Computed values

Ge on Ga's site next to Mn on Ga's site in wurtzite GaN in P63mc (charge 0, spin 5/2, about C1 symmetry, nucleus: Ga with 4 N at 1.91 to 1.96 Å, 3.17 Å from the atom with the most spin) was studied in DD-PBE0 on HSE06 geometries, where its ⁶⁹Ga quadrupole coupling constant equals -11.4 MHz and its Voronoi spin population of the atom equals 0.011 electrons.
Within r2SCAN on HSE06 geometries, a defect pair of a zirconium-on-gallium substitution and a calcium-on-gallium substitution in monoclinic Ga2O3 (charge +1, spin 1/2, on the Ga site with 6 O at a mean 2.00 Å and the Ga site with 6 O at a mean 2.00 Å, about C1 symmetry, nucleus: Ga with 6 O at 1.93 to 2.07 Å, 2.07 Å from the atom with the most spin) is found to have a ⁶⁹Ga quadrupole coupling constant of 12.6 MHz and a Voronoi spin population of the atom of -0.006 electrons.